crystal	space group	case	method	remark	result
Cu2HgGeSe2Te2	C2	Au substituting for Hg, 1 in 4	SOGGA	doubtful: it includes the strain energy of another functional's geometry	substitutional energy 0.5 eV
YFe4Si2	P42/mnm	(100) surface, 7.0 Å film	DFT-PBEsol	-	surface energy 2.4 J/m²